First-principles data

formula	system	theory	remark	result
isolated slab with 6 metal-atom layers built from bulk antipolar Pbca Hf0.5Zr0.5O2 in the (001) orientation	(hkl) in the 10.0 × 5.2 × 5.1 Å cell setting, Hf/Zr ordered in alternate planes, in-plane εxx = εyy = +3%, no adsorbates	r2SCAN+rVV10	not checked against measurements	average metal–oxygen bond distance for surface O bonded to 2 cations 1.97 Å; mean Bader charge qB of μ_2-O at the surface -1.23 e; average metal–oxygen bond distance for surface O bonded to 3 cations 2.11 Å; mean Bader charge qB of μ_3-O at the surface -1.30 e
slab model of the monoclinic ZrO2 (110) surface (P21/c, free-standing, 5 cation layers)	before adsorption	r2SCAN+rVV10	not checked against measurements	average metal–oxygen bond distance for O bonded to 2 cations on the side with the lower vacuum level 1.99 Å; average Bader charge QB of oxygen with 2 neighbouring cations at the face where the vacuum level is lower -1.24 e; average metal–oxygen bond distance for O bonded to 3 cations on the side with the lower vacuum level 2.12 Å; average Bader charge QB of oxygen with 3 neighbouring cations at the face where the vacuum level is lower -1.32 e
free-standing (01-12)-cut membrane of corundum-structured Ga2O3 (R-3c) comprising 3 cationic layers	5.0 x 5.0 x 13.4 Å reference cell for hkl, uncovered surfaces	r2SCAN+rVV10	not checked against measurements	average bond length of 2-fold coordinated O at the surface with the higher vacuum level 1.80 Å; mean Bader charge on O atoms coordinated to 2 cations on the higher-vacuum-level face -1.16 e; average bond length of 3-fold coordinated O at the surface with the higher vacuum level 1.91 Å; mean Bader charge on O atoms coordinated to 3 cations on the higher-vacuum-level face -1.26 e
2-cation-layer brookite TiO2(001) slab in vacuum	9.2 x 5.4 x 5.1 Å reference cell for hkl, uncovered surfaces	r2SCAN+rVV10	not checked against measurements; the film left that phase as it relaxed, and what it became depends on the search	average metal–oxygen bond distance for surface O bonded to 2 cations 1.81 Å; mean Bader charge qB of μ_2-O at the surface -1.09 e
isolated slab with 3 metal-atom layers built from bulk antipolar Pbca HfO2 in the (210) orientation	10.0 x 5.2 x 5.0 Å reference cell for hkl, uncovered surfaces	r2SCAN+rVV10	not checked against measurements; it may have no barrier to the lower form; only metastable	average bond length of 2-fold coordinated O at the surface with the higher vacuum level 2.01 Å; mean Bader charge on O atoms coordinated to 2 cations on the higher-vacuum-level face -1.28 e; average bond length of 3-fold coordinated O at the surface with the higher vacuum level 2.17 Å; mean Bader charge on O atoms coordinated to 3 cations on the higher-vacuum-level face -1.33 e